DFT results

crystal, symmetry, system, theory, theoretical bandgap energy [eV], experiment
orthorhombic LaZnAl, "Pnma, #62", "(001) face, 11.2 Å thick", DFT (r2SCAN), 0.00, -
monoclinic CuBi3O6, "P2/m, #10", -, HSEsol, 1.40, -
monoclinic Ti3MoC2N2, "C2, #5", -, DFT (LDA), 0.00, -
RbMgAgTe2, -, "(100)-oriented slab, ~9 Å thick, outermost Te replaced by Se", hybrid DFT (HSE06), 2.03, -
tetragonal Zr4NbGa3, "I4/mcm, #140", "(101) face, 7.0 Å thick", hybrid DFT (HSE06), 0.00, -
Fe4Al3, -, "(001) film, about 10 Å thick ({100} on the underlying cubic axes)", HISS, 0.00, -
La3Ni7Cu2, C2/m, -, DFT (LDA), 0.00, -
Ru2CoNi2Al5, P4mm, "(110) surface, 4.2 Å film", DFT-PBEsol, 0.00, -
rhombohedral FeCo3Ni4, "R3m, #160", "(11-20) face, 6.1 Å thick", DFT-PBEsol, 0.00, -
CdGeTeO6, P312, -, HISS, 4.78, -
orthorhombic La2S3, "Fddd, #70", -, HSEsol, 2.99, La2S3 (phase not stated): band gap = 2.77 eV
tetragonal Ga2PBi, "I-42d, #122", "(110) face, 4.2 Å thick", WC, 1.29, -
tetragonal FePt2, "I41/amd, #141", "(001) face, 17.2 Å thick", hybrid DFT (HSE06), 0.00, -
tetragonal KLiZnTe2, "I-4m2, #119", "(100) face, 4.3 Å thick", r2SCAN+D3(BJ)-ATM, 2.36, -
tetragonal Nb3Ge2, "P4/mbm, #127", "(100) face, 3.4 Å thick", hybrid DFT (HSE06), 0.00, -
rhombohedral ordered AlAs0.4Sb0.6, "R3m, #160", -, r2SCAN+SOC, 0.82, -